DFT results

* Al₃B₄N₇ (space group R3m, rhombohedral), at p = 10 GPa: r2SCAN volume 7.6 Å³ per atom
* C₆MgN₆O₆Sr₂ (space group R3̄, rhombohedral): MACE-MPA-0 (machine-learned potential) formation energy -1.33 eV per atom
* Cd₄PdSr (space group F4̄3m, cubic): WC volume 21.2 Å³ per atom
* β-diniobium carbide: HSE06 volume 13.8 Å³ per atom
* S₅SeV₃ (space group P3m1, trigonal), lattice fixed to that of Mo₃S₅Se: r2SCAN+D3(BJ) (remark: without LO-TO splitting) highest zone-center phonon 444 cm⁻¹
* FeKO₆Pb₂ (space group R3, rhombohedral): r2SCAN+rVV10 (remark: not the ground state) volume 14.3 Å³ per atom
* Ag₃Pt₅ (space group Amm2, orthorhombic): PBEsol density of states within about 0.4 eV of the Fermi level 0.856 states/eV per atom
* BrCl₂K (space group R3̄m, rhombohedral), lattice fixed to that of RbBrCl₂: HISS (remark: without LO-TO splitting) highest zone-center phonon 289 cm⁻¹